First-principles data

intermetallic Hf₄IrZn₃ in Pmmm was studied in optB88-vdW, where its density of states within about 0.2 eV of the Fermi energy equals 0.530 states/eV per atom.